Calculated properties

According to r2SCAN+rVV10, neutral Li at an interstitial site (Li_i) in Na2Te3Mo3O16 [#5] (24-atom supercell) has a M_tot per cell of 1 μB.
According to GGA-PBEsol, Y3Zn [Cmmm] has a Debye temperature from elastic constants of 266.4 K.
At the MS0 level, Sn on the B site (Sn_B) (site 1 of 2) in Ga3B4P7 [#119] (25% Sn substitution) shows a theoretical width of the largest electronic gap close to E_F of 0.598 eV and a theoretical ε(lowest unoccupied) − ε(highest occupied) of 0.000 eV.
At the HSEsol+SOC level, a (001) slab of PbAl2TiO6 [#15] (film thickness 5.5 Å) shows an E_vac − E_VBM of 7.0 eV.
According to AM05, a (010) slab of CsMgInAs2 [#12] (film thickness 8.8 Å) has an E_vac − E_VBM of 3.4 eV.
At the GGA-PBEsol level, vanadium on the Si site (site 2 of 3) in TaSi3C4 [#156] (sublattice concentration 1/12) shows a density of states within about 0.4 eV of the Fermi energy of 0.337 states/eV per atom, a near-E_F spin polarization of 3.53 %, a M_tot per cell of 0.577 μB and a largest on-site spin moment of 0.583 μB.
According to r2SCAN+D3(BJ)+SOC, Sr4As2Te [I41/amd] has a theoretical width of the largest electronic gap close to E_F of 1.535 eV and a theoretical ε(lowest unoccupied) − ε(highest occupied) of 1.535 eV.
At the HSE level, a (010) slab of Co7Ga3 [#12] (film thickness 6.0 Å) (remark: doubtful: it includes the strain energy of another functional's geometry) shows a specific surface energy of 1.5 J m-2.
At the HSE level, a (111) slab of Rb2ReI6 [#225] (film thickness 6.5 Å) (remark: not the ground state) shows a specific surface energy of 0.0 J m-2.
At the GGA-PBEsol level, the (101) surface of CoGe2 [I4/mcm] (5.6 Å film) shows a specific surface energy of 1.2 J m-2.
According to N12, Cs2Zn7CdP2As4 [#42] has an enthalpy of formation of -0.3 eV per atom.
According to GGA-PBEsol, neutral Ar at an interstitial site (Ar_i) in Y10Ga3Bi3 [#189] (32-atom supercell) has a density of states within about 0.4 eV of the Fermi energy of 0.779 states/eV per atom.
At the GGA-PBEsol level, BaSr2Te3 [C2/c] shows an average high-frequency dielectric constant of 6.248 and a directionally averaged long-wavelength refractive index of 2.499.
According to r2SCAN+SOC, Br on the C site (Br_C) in rock-salt hafnium monocarbide (sublattice concentration 1/16) has a density of states within about 0.4 eV of the Fermi energy of 0.191 states/eV per atom.
According to r²SCAN, a neutral Hf vacancy (V_Hf) in HfTa5N6 [#164] (48-atom supercell) has a density of states within about 0.4 eV of the Fermi energy of 0.289 states/eV per atom.
According to GGA-PBEsol, a neutral Y vacancy (V_Y) in Y3Au2Ag3 [#157] (24-atom supercell) has a density of states within about 0.4 eV of the Fermi energy of 0.632 states/eV per atom.
According to LDA, a neutral Ag vacancy in CsAgAu2Se2 [C2/m] (36-atom cell) (remark: doubtful: the moment doesn't fit the electron count, so bands are partly filled on this k-mesh) has a M_tot per cell of 0.576 μB and a largest on-site spin moment of 0.147 μB.
According to HSEsol, a neutral Pt vacancy (6-fold site) in La2Pt6Pd2P [Cm] (33-atom cell) has a density of states within about 0.4 eV of the Fermi energy of 0.355 states/eV per atom.
At the GGA-PBEsol level, Pt on the vanadium site (Pt_V) in kagome-staircase nickel orthovanadate (sublattice concentration 1/4) (remark: doubtful: the moment doesn't fit the electron count, so bands are partly filled on this k-mesh) shows a M_tot per cell of 8.877 μB and a largest on-site spin moment of 1.351 μB.
According to GGA-PBEsol, a two-dimensional structure of ZrS2I2 has an E_vac − E_VBM of 6.1 eV.
According to mBEEF, Au on the Pt site (Au_Pt) in BaSrPt [#216] (sublattice concentration 1/8) has a theoretical ε(lowest unoccupied) − ε(highest occupied) of 0.000 eV.
According to GGA-PBEsol, EuC2 (europium dicarbide) [#139] has a unit-cell edge length a of 3.808 Å and a unit-cell parameter c of 6.411 Å.
At the GGA-PBEsol level, SrYPb6 [#225] shows a cell volume per atom of 29 Å^3/atom.
According to GGA-PBEsol, Zr on the Y site (Zr_Y) in YCu3Al2 [#65] (sublattice concentration 1/6) has a density of states within about 0.4 eV of the Fermi energy of 0.391 states/eV per atom.
According to rev-vdW-DF2, a two-dimensional structure of TaMoReS6 [#8] (layer number N = 1) has an enthalpy of formation of -0.9 eV per atom.
At the HISS level, a (110) slab of MgSc3Ru2 [#123] (film thickness 6.8 Å) (remark: doubtful: it includes the strain energy of another functional's geometry) shows a specific surface energy of 1.9 J m-2.
At the TM level, a neutral In vacancy (4-fold site) in MgSnIn4Se8 [R3m] (28-atom cell) shows a density of states within about 0.4 eV of the Fermi energy of 0.103 states/eV per atom.
At the HSE level, a (100) slab of HfTaNb [#107] (film thickness 5.0 Å) shows a work function Φ of 3.5 eV.
At the rVV10 level, neutral Li at an interstitial site (Li_i) in TaW2MoSe8 [#187] (36-atom supercell) shows a density of states within about 0.4 eV of the Fermi energy of 0.383 states/eV per atom.
According to GGA-PBEsol, a (11-20) film of GdB2 (about 8 Å thick, with Hf for the outermost Gd) has a density of states within about 0.2 eV of the Fermi energy of 0.562 states/eV per atom, a near-E_F spin polarization of -14.58 % and a largest on-site spin moment of 6.957 μB.
As measured, K2Ag2GeSe4 (orthorhombic) has a band gap of 2.0 eV. According to LDA, K2Ag2GeSe4 [#70] has a theoretical electronic band gap of 1.1 eV.
According to MACE-MPA-0 (machine-learned potential), Sr2Sc4S5O3 [#38] (remark: doubtful: the cell and its end members may not have kept one structure) has a mixing enthalpy with respect to Cmcm SrSc2O4 and Cmcm SrSc2S4 of 113.4 meV/atom.